DFT results

According to HSE06@PBE, YAlN2 [#156] has a computed Eg^dir of 3.697 eV.
At the r²SCAN level, MgVAsO6 [#8] (uniaxial strain ε = +0.75% along [001]) shows a computed Eg^dir of 2.537 eV.